GGA-PBEsol predicts that orthorhombic Ti₂AuAg (Pmm2) has a net spin moment of 0.29 μ_B/atom.
PBEsol+SOC predicts that tetragonal Pb₂VO₄ (I4/mmm) (on the lattice of Ba2VO4) has a net spin moment of 0.13 μ_B/atom.
rMS-RPBEl gives tetragonal V₄MnIr₅ (P4/mmm) a net spin moment of 0.25 μ_B/atom.
r²SCAN predicts that orthorhombic Ir₃Fe₃Cu₂ (Cmmm) (-1.2% biaxial strain in the (001) plane) has a net spin moment of 1.38 μ_B/atom.
r²SCAN predicts that cubic TiCo₂Al (Fm3̄m) (on the lattice of TiPt2Al) (remark: doubtful) has a net spin moment of 0.29 μ_B/atom. In experiments on unstrained TiCo2Al (Heusler), the saturation moment per atom is 0.185 μB.
r²SCAN predicts that tetragonal Ti₂TaFe (I4/mmm) has a net spin moment of 0.16 μ_B/atom.
PBEsol+SOC predicts that orthorhombic Y₂FeC (Immm) (-1% biaxial strain in the (001) plane) has a net spin moment of 0.18 μ_B/atom.
r²SCAN gives monoclinic Sr₂RuFeO₆ (C2/m) a net spin moment of 0.76 μ_B/atom.
rVV10 predicts that hexagonal Ni₇Ge (P6̄m2) has a net spin moment of 0.33 μ_B/atom.
GGA-PBEsol gives InCdTiCl6 (P312) a net spin moment of 0.11 μ_B/atom.
mTASK gives Ti (Pm-3n) a net spin moment of 1.06 μ_B/atom.
r²SCAN gives tetragonal CuCo₄ (I4/m) a net spin moment of 1.44 μ_B/atom.